{"compound": "Na2TiCl4", "space_group": "Pbam", "system": "(010) surface plane, Cl-terminated, with Na beneath, from the bulk band edges", "method": "HSE", "ionization energy [eV]": 4.51}
{"compound": "sodium copper trifluoride", "space_group": "P21/c", "system": "(111) surface plane, terminated by 2 F, with F beneath, from the bulk band edges", "method": "r²SCAN", "ionization energy [eV]": 6.29}
{"compound": "Ca2BN2F", "space_group": "Pnma", "system": "(001) surface plane, Ca-terminated, with N beneath, from the bulk band edges", "method": "HSE", "ionization energy [eV]": 5.59}
{"compound": "Na2Pd3O4", "space_group": "Immm", "system": "(013) surface plane, NaO-terminated, with Pd beneath, from the bulk band edges", "method": "HSE", "ionization energy [eV]": 4.50}